Calculated properties

We ran r2SCAN+rVV10 on a surface Si atom (bonded to 3 Ge, and to O of the adsorbate; 1.2 Å below the adsorbate-free surface's top heavy atom) beside reacted O3 (split into O (on Si) and O2 (on Ge and Si)) on Si0.5Ge0.5(100)-(2×1), with one H on each dimer atom (coverage 0.82 per nm²) (remark: one random arrangement of the alloy; other products may be lower) and found that its shortest Si–Ge bond length is 2.36 angstrom, its length of the longest silicon–germanium bond is 2.42 angstrom and its d(Si–O_ads) is 1.66 angstrom.